DFT results

formula; case; functional; remark; result
Rh deposition on an Rh(111) substrate by thermal ALD with sequential exposures to Rh(CH2CHCH2)3 and then N2H4; doses: 10 Pa for 2 s then 100 Pa for 10 s, with 5 s purges; a mean-field microkinetic model on rev-vdW-DF2 (worse than guessing on published processes); "this model missed its lab check; the model has no sink for the precursor's carbon, so any that stays limits growth; self-limited growth"; "net Rh deposition per ALD cycle at 300 °C 1.5 atoms/nm²; net Rh deposition per ALD cycle at 400 °C 1.5 atoms/nm²"
thermal atomic layer deposition of RhSi from Rh(CH2CHCH2)3, SiHCl3 and H2, in that order, on the silicon-terminated RhSi(011) surface (MnP structure, b < a < c); doses: 10 Pa for 2 s then 100 Pa for 10 s then 100 Pa for 10 s, with 5 s purges; a mean-field microkinetic model on r2SCAN+rVV10//rev-vdW-DF2 (worse than guessing on published processes); "this model missed its lab check; growth from the precursor alone may be false; the precursor already loosens a ligand as it lands; the model has no sink for the precursor's carbon, so any that stays limits growth; unlimited, CVD-like growth from an endless supply of gas, off the film's composition, with solid C favoured; the amount may depend on the film's assumed reach"; "net Rh deposition per ALD cycle at 400 °C 4.0 atoms/nm²; net Si deposition per ALD cycle at 400 °C 2.6 atoms/nm²"